Compound	Case	Method	Remark	Result
elementary step RuOF2* + * → RuF2* + O* on Ru(0001)	-	RPBE//rev-vdW-DF2	this method puts whole depositions too far uphill	reaction energy for separately adsorbed reactants and products -0.58 eV
amorphous SiO2 with 4.1 OH per nm²	reaction O-H* + SiH(NMe2)3 → O-SiH(NMe2)2* + HNMe2 (SiH(NMe2)3 = tris(dimethylamino)silane) at a full inhibitor layer of (dimethylamino)trimethylsilane (bound by SiMe3(NMe2) + H* → SiC3H9* + C2H7N; 2.8 per nm²), less one molecule per cell,, 1.45 nm² cell	rev-vdW-DF2//r2SCAN+rVV10	not checked against measurements; one patch of a glass that a learned potential made; the slab has a lower form	net reaction energy with reactants and products at infinite separation -0.79 eV
a-Ta2O5 (4.7 OH/nm²)	reaction MoCl5 → MoCl4* + Cl* at a full inhibitor layer of butanethiol (bound by BuSH + OH* → C4H9S* + H2O; 3.1 per nm²), 1.27 nm² supercell	r2SCAN+rVV10	not checked against measurements; one patch of a glass that a learned potential made; other bonds change too; the slab has a lower form	reaction energy with the products still adsorbed, referenced to the separated reactants -0.95 eV
the reaction CH2C(O)CHC(CH2)O* → CH2CCHC(CH2)O* + O* on Mo(111)	-	optB88-vdW//rev-vdW-DF2	not checked against measurements	reaction energy for separately adsorbed reactants and products -0.89 eV